## Hf3Au4Ge2 [P-62m]
r2SCAN results
Hf 5d electron count per atom (filled states): 3.1
band center ε_5d − EF of occupied Hf states: -3.03 eV
Au 5d electron count per atom (filled states): 9.5
band center ε_5d − EF of occupied Au states: -5.63 eV
Ge 4s electron count per atom (filled states): 1.3
band center ε_4s − EF of occupied Ge states: -10.08 eV

## LaYCo2Sn2C [Cm], 119Sn Mössbauer parameters
r2SCAN results
average isomer shift relative to CaSnO3 or SnO2: 1.80 mm/s

## Pd14PtBi [Amm2]
r2SCAN results
average Bader volume of Pd: 15.3 Å³
average Bader volume of Pt: 17.5 Å³
average Bader volume of Bi: 16.8 Å³

## Ba2LaSe3 [P-3m1]
r2SCAN+rVV10 results
(ρλ)_max (worst transport axis): 120 ×10⁻¹⁶ Ω m²

## SrPd9As2 [I41/amd]
r2SCAN results
formation energy: -0.40 eV/atom

## Cu2ZrTeSe2 [C2/m]
r2SCAN results
mean atomic volume: 22.5 A^3/atom

## Ca3Au8Sn [R3m]
r2SCAN results
EFG tensor eigenvalue Vzz for Sn: 1.15 ×10²¹ V/m²
quadrupole asymmetry parameter for tin: 0.00

## Sc3AgC [R-3c]
r2SCAN results
g(EF): 0.91 per eV per atom

## KBiF6 [P42/mcm]
r2SCAN results
electron density-of-states effective mass: 1.4 m_0
300 K effective density of conduction-band states NC: 4.3e+19 cm^-3
E_CB2 − E_CB1: 0.21 eV
mh: 15 m_0
valence-band density-of-states effective mass: 13 m_0
Nv at room temperature: 1.2e+21 cm^-3

## CsNa4Hg3F12 [Im-3]
r2SCAN results
mean atomic volume: 15.0 A^3/atom

## Na2HgIn2I6 [P-1]
r2SCAN+rVV10 results
EFG tensor eigenvalue Vzz for Na: 0.42 ×10²¹ V/m²
quadrupole asymmetry parameter for sodium: 0.53
magnitude of the Na quadrupole coupling constant: 1.05 MHz
max. NQR freq. (Na): 0.546 MHz
EFG tensor eigenvalue Vzz for In: -16.4 ×10²¹ V/m²
quadrupole asymmetry parameter for indium: 0.18

## C6H12N2O8S2 [P-1]
r2SCAN+rVV10 shifted to the HSE06 gap results
photon energy hν at the 1 per micron onset of direct absorption: 5.54 eV
calculated blueshift of the absorption onset from the bandgap: 0.07 eV
photon energy hν at the 10 per micron onset of direct absorption: 5.74 eV
direct optical absorption coefficient α at λ = 589 nm: 0.00 per μm
limiting efficiency of a 0.5-micrometre-thick solar cell based on the direct absorption spectrum: 0.0 %

## Ir2CuSn4 [R-3m]
r2SCAN results
L* (CIELAB colour): 78
color coordinate a*: -1
color parameter b*: 2
C*: 2

## Rh3Zn [I4/mmm]
r2SCAN results
modulus of rigidity: 100 GPa
elastic modulus: 264 GPa
negative ratio of transverse to axial strain: 0.31
calculated density: 11.4 g/cm3
hydrostatic bulk modulus: 235 GPa
universal anisotropy index A^U: 0.61

## Sr2GdCu2NbO8 [I4/mcm]
r2SCAN results
ΔE to next VB (same spin): 0.01 eV

## RhPdAuSn [Pmmm]
r2SCAN results
elastic stiffness C44: 59.5 GPa
elastic stiffness C55: 74.5 GPa
elastic stiffness C66: 83.4 GPa